Simulation summary

a rearranged form of amorphous Si3N4 with F and NH, after adsorbing 0.9 HF per nm², 1.16 nm² cell / r²SCAN+rVV10 (remark: a rebuilt layer, which a real surface needn't reach; from a provisional projection; one patch of a glass that a learned potential made) / average F–Si ICOHP of added F bonded to 1 Si: -8.86 eV / avg. F-Si bond order from ICOBI, added F on 1 Si: 0.63